First-principles data

β-Si3N4 [P63/m], vanadium (V, which isn't a vacancy) on Si's site, charge 0, spin 1/2, about Cs symmetry, nucleus: Si with 4 N at 1.71 to 1.74 Å, 2.96 Å from the atom with the most spin, mean of 2 alike
functional: HSE06
remark: the isotropic part lacks core polarization
isotropic hyperfine interaction with the ²⁹Si nucleus: -20.4 MHz
b(²⁹Si) (A∥ = a + 2b): -1.65 MHz

4H-SiC, Ga_Si-S_C, 4H polytype, charge 0, spin 1/2, on the hexagonal site of C and the hexagonal site of Si, about C1 symmetry, nucleus: Si with 3 C at 1.83 to 1.84 Å and 1 S at 2.19 Å, with the most spin
functional: r2SCAN on HSE06 geometries
remark: may not be the lowest state of this charge; the cell is far too small for this state; sensitive to the k-mesh; the isotropic part lacks core polarization
isotropic hyperfine interaction with the ²⁹Si nucleus: -32.3 MHz
b(²⁹Si) (A∥ = a + 2b): -14.9 MHz

diamond cubic Si, S_Si-F_i, charge 0, spin 1/2, about Cs symmetry, nucleus: Si with 4 Si at 2.36 to 2.37 Å, 5.88 Å from the atom with the most spin, mean of 3 alike
functional: r2SCAN on HSE06 geometries
remark: probably depends on the cell's size; sensitive to the k-mesh; the isotropic part lacks core polarization
isotropic hyperfine interaction with the ²⁹Si nucleus: -18.8 MHz
b(²⁹Si) (A∥ = a + 2b): -0.34 MHz